Calculated properties

Within RPBE, an ordered alloy with Nb on 1 of 16 Mo sites in Mo (Im-3m) (neutral Mo15Nb cell of symmetry Pm-3m, in tension along [100], other stresses relaxed) (remark: not checked against measurements; earlier instabilities weren't tested; too small to tell from the k-mesh's error) is found to have a solute-induced relative change in the host's ideal strength in tension of -1.1 %.